DFT-PBEsol predicts that YLaPS (112̄0) (R3m) (t_film = 6.1 Å) has a workfunction of 3.09 eV.

DFT-HSE06 gives RhZr₃N (110) (Cmcm) (t_film = 12.5 Å) a workfunction of 3.26 eV.

r2SCAN+D3(BJ) predicts that NbGeAs (100) (P4/nmm) (t_film = 8.9 Å) has a workfunction of 4.55 eV.

r2SCAN+D3(BJ) gives Zn₅Pd₂Ir (100) (I4/mmm) (t_film = 5.8 Å) a workfunction of 4.61 eV.

DFT-PBEsol gives Pt₄Mo (100) (I4/m) (t_film = 15.5 Å) a workfunction of 5.33 eV.

DFT-r2SCAN predicts that Ni₂PtCo₃ (110) (C2/m) (t_film = 9.7 Å) has a workfunction of 4.51 eV.

OFR2 gives a (110) film of Pd₄Nb₅As₄ (approximately 7 Å thick, with Au on the outermost Pd sites) a workfunction of 4.62 eV.

DFT (LDA) gives Ni₂RhSc₃ (110) (P4/mmm) (t_film = 4.4 Å) a workfunction of 3.13 eV.

BEEF-vdW predicts that PdIrSi₂ (010) (Pmc2₁) (t_film = 12.1 Å) (remark: doubtful) has a workfunction of 4.56 eV.

AM05 gives the (100) surface of MgVGe (P4/nmm) (3.8 Å film) a workfunction of 3.54 eV.

DFT-PBEsol gives the (11-20) surface of Ti3NiS6 (R-3) (8.6 Å film) a workfunction of 5.48 eV.

SOGGA predicts that the (101) surface of CrN (I4/m) (8.5 Å film) has a workfunction of 4.11 eV.

WC gives InAuSb (110) (F4̄3m) (t_film = 4.7 Å) a workfunction of 4.40 eV.

HISS gives Ga₆NiCo₅ (010) (Cmmm) (t_film = 18.1 Å) (remark: doubtful) a workfunction of 4.60 eV.

WC predicts that IrK₂Cl₂Br₄ (001) (C2/m) (t_film = 11.7 Å) has a workfunction of 5.79 eV.

PBEsol+SOC predicts that a (001) film of TiDyGe (approximately 8 Å thick, with Lu on the outermost Dy sites) has a workfunction of 3.11 eV.

DFT-r2SCAN predicts that Zn₅Zr₄Ca (110) (P4/mmm) (t_film = 7.1 Å) has a workfunction of 3.89 eV.

DFT-r2SCAN predicts that the (110) surface of LaN2 (Fm-3m) (8.1 Å film) (remark: doubtful: the cells may differ in a second way, such as a distortion that only some of them made, so their differences needn't come from the stated change) has a workfunction of 1.78 eV.

mBEEF gives AlGa₄In (100) (C2/m) (t_film = 13.5 Å) (remark: doubtful) a workfunction of 4.15 eV.

r2SCAN+SOC predicts that InPtZr (110) (F4̄3m) (t_film = 6.7 Å) has a workfunction of 3.93 eV.

DFT-PBEsol gives a (001) film of Ga₂La₃Ge₄ (thickness t ≈ 8 Å (ordered-cell indices)) a workfunction of 4.00 eV.

WC predicts that the (100) surface of Sr6Zn5Al (Cmmm) (8.1 Å film) has a workfunction of 2.84 eV.

DFT (LDA) gives CoSc₄ (101) (I4/m) (t_film = 11.9 Å) a workfunction of 3.11 eV.

DFT-r2SCAN gives Nb₂HfP (010) (Cmcm) (t_film = 9.8 Å) a workfunction of 3.76 eV.